Computed values

At the DD-RSH-CAM level, an interstitial K atom in anosovite-type Ta3N5 shows a distance between K and its nearest neighbor N in the +1 charge state of 2.51 angstrom.